Simulation summary

We ran LAK on r2SCAN geometries on a Zn atom (bonded to 4 O at 1.89 to 2.25 Å) in non-crystalline Ga-Zn oxide of metal composition Ga:Zn = 2:1 (quenched structure 7, no defects) (remark: such values missed their lab check; a learned potential made the glass) and found that its zinc-67 quadrupolar coupling C_Q is 42.3 MHz. We ran r2SCAN (VASP) on F interstitial at the (111) intrinsic stacking fault in Au (gold) in No. 225 and found that its Bader charge on F at the most stable fault site is -0.7 e, its distance from F to its nearest Au neighbour at the most energetically favourable site in the fault is 2.398 Å, its Bader charge of F far from the fault is -0.7 e, its shortest nearest-neighbour distance d(F–Au) at a site remote from the fault is 2.249 Å and its relaxation volume far from the fault is 18.9 Å3.